SevenNet-l3i5 (machine-learned potential) gives a neutral missing I atom (next to 1 Rb and 5 Tl) in RbTl3I4 (Cmmm, orthorhombic) (32-atom cell, chemical potentials of the pure elements) a defect formation enthalpy ΔH_f of 1.58 eV.

HSE06 gives a neutral missing Si atom (next to 1 Ge and 3 Si) in Sn5Ge3Si6 (P1, triclinic) (28-atom cell, chemical potentials of the pure elements) (remark: doubtful: it includes the strain energy of another functional's geometry) a defect formation enthalpy ΔH_f of 2.51 eV.

PET-OMAD-S (machine-learned potential) gives a neutral Ir vacancy (next to 6 La and 1 Ni) in La6Ir2PtNi (R3) (30-atom cell, from the pure elements) a defect formation enthalpy ΔH_f of 1.54 eV.

LDA gives a neutral missing Co atom in CaCoMnGe2 (I-4m2, tetragonal) (25-atom cell, chemical potentials of the pure elements) (remark: doubtful: it includes the strain energy of another functional's geometry) a defect formation enthalpy ΔH_f of 1.24 eV.

PBEsol predicts that a neutral Ru interstitial in RuTlTeO6 (P312) (27-atom cell, from the pure elements) has a defect formation enthalpy ΔH_f of 1.29 eV.

PBEsol predicts that a neutral Co antisite on the Au site in Sr2CoAuN (P4/mmm, tetragonal) (30-atom cell, chemical potentials of the pure elements) has a defect formation enthalpy ΔH_f of 3.05 eV.

LDA predicts that a neutral Te vacancy (site 2 of 2) in a sheet of Mo5Se8Te2 (30-atom cell, from the pure elements) (remark: doubtful: it includes the strain energy of another functional's geometry) has a defect formation enthalpy ΔH_f of 2.61 eV.

MS1 predicts that neutral interstitial O in alpha-cristobalite germanium(IV) oxide (P41212, tetragonal) (supercell of 24 atoms, under oxygen-rich conditions) (remark: doubtful: it includes the strain energy of another functional's geometry) has a defect formation enthalpy ΔH_f of 1.60 eV.

MACE-MPA-0 (machine-learned potential) gives a neutral Zn-on-Mg antisite (next to 2 Ba, 9 Mg and 1 Zn) in BaMg11Zn (P-1) (26-atom cell, from the pure elements) a defect formation enthalpy ΔH_f of -0.07 eV.

PBEsol predicts that a neutral missing C atom (site 1 of 3) in Nb5WC3N3 (P3m1, trigonal) (48-atom cell, chemical potentials of the pure elements) has a defect formation enthalpy ΔH_f of 1.26 eV.

vdW-DF-C09 predicts that a neutral Ta-on-Te antisite (next to 3 Ta) in HfTaS2Te2 (P3m1) (24-atom cell, from the pure elements) (remark: doubtful: it includes the strain energy of another functional's geometry) has a defect formation enthalpy ΔH_f of 3.01 eV.

r2SCAN gives a neutral missing Se atom (next to 1 Hg and 3 Zn) in HgZn2S2Se (P3m1, trigonal) (36-atom cell, chemical potentials of the pure elements) a defect formation enthalpy ΔH_f of 2.25 eV.